RuPtNi2Al2, film, in (110) orientation,, approximately 8 Å thick; HSE06; calculated band gap 0.00 eV
InGa6P7 (R3m, #160), Al-for-Ga substitution (site 1 of 6), substituted fraction x = 1/18; r2SCAN+rVV10; substitution energy -0.44 eV